- non-crystalline HfO2 with 6.7 surface OH groups per square nanometer, reaction O-[C2H6ClSi]* + HfCl4 → O-HfCl3* + [C2H6ClSi]Cl at a full inhibitor layer of dichlorodimethylsilane (bound by SiMe2Cl2 + H* → SiC2H6Cl* + HCl; 3.3 per nm²), less one molecule per cell,, 1.19 nm² periodic slab, gas held at 10 Pa: transition-state theory on ωB97M-V//r²SCAN+rVV10 (remark: not checked against measurements; an unconfirmed saddle; one patch of a glass that a learned potential made; other bonds change too; with estimated vibrations) log10 of the net rate per site in s⁻¹ at 150 °C, ignoring competing reactions -10.8, log10 of the net rate per site in s⁻¹ at 250 °C, ignoring competing reactions -6.9, log10 of the net rate per site in s⁻¹ at 350 °C, ignoring competing reactions -5.8
- W (110), bare, reaction [C6H5N]H* + MoO2(acac)2 → [C6H5N]MoO2(acac)* + Hacac (MoO2(acac)2 = bis(acetylacetonato)dioxomolybdenum) at a full inhibitor layer of aniline (bound by aniline → C6H6N* + ½ H2; 2.7 per nm²), 1.48 nm² periodic slab, gas held at 10 Pa: transition-state theory on optB88-vdW//r²SCAN+rVV10 (remark: not checked against measurements; from a constrained structure, not a true saddle; with estimated vibrations) log10 of the net rate per site in s⁻¹ at 150 °C, ignoring competing reactions -6.0, log10 of the net rate per site in s⁻¹ at 250 °C, ignoring competing reactions -2.4, log10 of the net rate per site in s⁻¹ at 350 °C, ignoring competing reactions 0.1
- Ru (0001), bare, reaction [C6H5FN]* + Ru(tmm)(CO)3 → [C6H5FN]Ru(tmm)(CO)2* + CO (Ru(tmm)(CO)3 = tricarbonyl(trimethylenemethane)ruthenium) at a full inhibitor layer of FC6H4NH2 (bound by FC6H4NH2 → C6H5NF* + ½ H2; 2.5 per nm²), less one molecule per cell,, 1.57 nm² periodic slab, gas held at 10 Pa: transition-state theory on r²SCAN+rVV10 (remark: not checked against measurements; from a constrained structure, not a true saddle; with estimated vibrations) log10 of the net rate per site in s⁻¹ at 150 °C, ignoring competing reactions -7.8, log10 of the net rate per site in s⁻¹ at 250 °C, ignoring competing reactions -6.6, log10 of the net rate per site in s⁻¹ at 350 °C, ignoring competing reactions -5.7
- TiN (100), bare, reaction TiBr4 → TiBr3* + Br*, 1.16 nm² periodic slab, gas held at 10 Pa: transition-state theory on r²SCAN+rVV10 (remark: this method missed its lab check on sticking probabilities; the product can fall back, so it assumes a further step that takes 1 s) log10 of the net rate per site in s⁻¹ at 150 °C, ignoring competing reactions -8.6, log10 of the net rate per site in s⁻¹ at 250 °C, ignoring competing reactions -6.8, log10 of the net rate per site in s⁻¹ at 350 °C, ignoring competing reactions -5.5, log10 of the net rate per site in s⁻¹ at 450 °C, ignoring competing reactions -4.5
- non-crystalline SiO2 with 4.1 surface OH groups per square nanometer, reaction O-[C3H9Si]* + Si(NCO)4 → O-Si(NCO)3* + [C3H9Si]NCO at a full inhibitor layer of (dimethylamino)trimethylsilane (bound by SiMe3(NMe2) + H* → SiC3H9* + C2H7N; 2.8 per nm²), 1.45 nm² periodic slab, gas held at 10 Pa: transition-state theory on optB88-vdW//r²SCAN+rVV10 (remark: not checked against measurements; an unconfirmed saddle; one patch of a glass that a learned potential made; the separated products may be too high; the slab has a lower form; with estimated vibrations) log10 of the net rate per site in s⁻¹ at 150 °C, ignoring competing reactions -22.1, log10 of the net rate per site in s⁻¹ at 250 °C, ignoring competing reactions -18.6, log10 of the net rate per site in s⁻¹ at 350 °C, ignoring competing reactions -16.2